{"compound": "Y4SiSeS2", "space_group": "P2/m", "system": "N substituting for S (site 1 of 2), 25% N", "method": "HSE03", "DOS within ~0.4 eV of EF [states/eV per atom]": 0.274}
{"compound": "Ga₇Pt₂Sc", "space_group": "Fmmm", "system": "substitutional tin impurity at the gallium site (12-fold site), 1/21 substitution", "method": "r²SCAN", "DOS within ~0.4 eV of EF [states/eV per atom]": 0.258}
{"compound": "AuPdSi₂Sr", "space_group": "I-4m2", "method": "r²SCAN", "DOS within ~0.2 eV of EF [states/eV per atom]": 0.416}
{"compound": "Mg2Cd3Zn3S8", "space_group": "Pm", "system": "Be substituting for Mg (site 2 of 2), 1 in 4", "method": "HSE", "theoretical widest DOS gap near the Fermi level EF [eV]": 2.879, "theoretical highest occupied to lowest unoccupied eigenvalue gap [eV]": 2.879}
{"compound": "InGa3Al2N6", "space_group": "C2", "system": "(100) surface, 14.4 Å film", "method": "GGA-PBEsol", "EA [eV]": 4.26}
{"compound": "F₈HfSn₂", "system": "neutral tin vacancy in a sheet, cell size N_atoms = 33", "method": "r2SCAN+D3(BJ)", "valence band maximum below the vacuum level [eV]": 7.41}
{"compound": "Au₄CeZn₂", "space_group": "I4/mmm", "method": "MS-PBEl", "remark": "doubtful: the cell isn't fully relaxed", "formation energy [eV atom⁻¹]": -0.54}
{"compound": "Br₆Ge₂Pb", "space_group": "C2/m", "system": "atomically thin sheet, 3-layer stack", "method": "HSE", "EA [eV]": 4.01}
{"compound": "As₆La₅Y", "space_group": "C2/m", "system": "(010)-oriented surface, d_slab = 19.3 Å", "method": "GGA-PBEsol", "surface energy [J m-2]": 1.20}
{"compound": "NiRh₂Ru₇", "space_group": "P3m1", "method": "PET-OMat-S (machine-learned potential)", "modulus of rigidity (Hill average) [GPa]": 142.0, "polycrystalline Young's modulus (Hill) [GPa]": 362.6, "stiffness matrix element C11 [GPa]": 485.1, "stiffness matrix element C12 [GPa]": 165.1, "stiffness matrix element C13 [GPa]": 156.7, "stiffness matrix element C33 [GPa]": 513.0}
{"compound": "Cu₂GaHf₂InPd₂", "space_group": "P-4m2", "system": "neutral hafnium vacancy (14-fold site), 32-atom supercell, referenced to the pure elements", "method": "DFT-LDA", "remark": "doubtful: it includes the strain energy of another functional's geometry", "E_form [eV]": 2.63}
{"compound": "InGa4P5", "space_group": "R3m", "system": "neutral Ga vacancy (site 2 of 4), 30-atom cell, from the pure elements", "method": "BLYP+D3(BJ)", "remark": "doubtful: it includes the strain energy of another functional's geometry", "E_form [eV]": 4.21}
{"compound": "Co₈Cu", "space_group": "I4/mmm", "method": "v2-sregTM", "DOS within ~0.4 eV of EF [states/eV per atom]": 0.907, "degree of spin polarisation around EF [%]": -68.22, "maximum local spin moment [μB]": 1.766}
{"compound": "SrZn2", "space_group": "P6/mmm", "system": "(10-11) surface, 14.2 Å film", "method": "PET-OMAD-S (machine-learned potential)", "surface energy [J m-2]": 0.47}
{"compound": "ScSbSe2Te", "space_group": "Cm", "method": "PET-OMat-S+D3(BJ) (machine-learned potential)", "lowest ω_opt(Γ) (< 0 if imaginary) [cm^-1]": 50.60}
{"compound": "magnesium aluminate", "space_group": "Cmcm", "system": "substitutional antimony impurity at the magnesium site, 1/10 substitution", "method": "evGW0@r2SCAN", "remark": "doubtful", "theoretical widest DOS gap near the Fermi level EF [eV]": 3.038}